Task: estimate the PBEsol result for 1T-TiSSe (space group P3m1).
Answer: density of states at the Fermi level 0.225 states/eV per atom and mean Fermi velocity 3.017 10⁵ m/s

Task: estimate the PBE+D3(BJ) result for WMoS2Te2 (space group P-6m2).
Answer: lattice constant a 3.308 Å and lattice constant c 12.99 Å

Task: estimate the LDA result for La1 Lu2 O6 Y1 (space group Pm).
Answer: calculated band gap 3.65 eV

Task: estimate the r2SCAN+D3(BJ) result for a 2D sheet of Mo1 Se1 Te1 (space group P3̄m1) (N = 4 layers).
Answer: ionization energy 5.10 eV

Q: What does SevenNet-0 (machine-learned potential) give for Co1 Ge2 Ni3 Si2 (space group Pm)?
A: The shear modulus (Hill average) is 35.11 GPa and the Young's modulus (Hill average) is 97.55 GPa.

Task: estimate the HSE06@PBE result for Mo1 Se3 Te1 W1 (space group P3m1).
Answer: calculated widest gap near the Fermi level 1.224 eV and calculated gap between filled and empty levels 1.224 eV

Q: What does PBEsol give for C1 Li2 O1 S2 (space group Cc) (remark: doubtful)?
A: The mean electron effective mass is 1.49 m_e.

Q: What does r2SCAN give for phosphorus at the carbon position in Al1 C1 O1 Sc1 (space group R3̄m) (1 of 8 replaced)?
A: The lattice constant a is 3.325 Å, the lattice constant c is 30.07 Å, the mean distance from the doped site to its 3 nearest neighbours is 2.256 Å and the change in volume per atom is 3.004 %.